Simulation summary

Crystal  Case  Theory  Remark  Impurity segregation energy with respect to the substitutional position in bulk Cu (negative = attractive) [eV]
Mg segregated at the Σ3 (111)[1-10] symmetric tilt grain boundary in fcc Cu  in the boundary plane on an Cu site, 1 solute per 0.66 nm²  r2SCAN  this method missed its lab check  0.00